Formula, Space group, Method, Formation energy [eV/atom]
SrSiVBiO8, P3, DFT-r2SCAN, -2.19
In4Se3S, P3m1, rev-vdW-DF2, -0.51
CrNi5, Amm2, MACE-MPA-0 (machine-learned potential), 0.03
CdHg3S2TeSe, Amm2, DFT-PBEsol, -0.27